DFT results

GGA-PBEsol gives orthorhombic Hg3STe2 (space group Cmc21) a bulk elastic modulus of 47 GPa.